Calculated properties

Task: estimate the SevenNet-l3i5 (machine-learned potential) result for Ba3Hf2PbO9 (P-3m1, #164).
Answer: VRH shear modulus G 81.32 GPa, Hill-averaged Young's modulus 204.7 GPa, elastic modulus C11 248.9 GPa, elastic modulus C12 85.99 GPa, elastic modulus C13 88.92 GPa and elastic modulus C33 247.8 GPa

Task: estimate the PBEsol result for BeZn4Se2Te3 (Cm, #8) (at a pressure of 3 GPa).
Answer: static k value 10.2